Calculated properties

| compound | space group | system | theory | remark | metastable ε(0/1-) − Ev [eV] | metastable Ec − ε(0/1-) [eV] |
|---|---|---|---|---|---|---|
| zinc-blende GaAs | F-43m | Mg on Ga's site next to a vacancy of Ga | DFT-HSE06 | Mg_Ga–v_Ga(0) can rearrange into a lower defect; the host may rearrange around Mg_Ga–v_Ga(0); Mg_Ga–v_Ga can rearrange into a lower defect | 0.61 | 0.74 |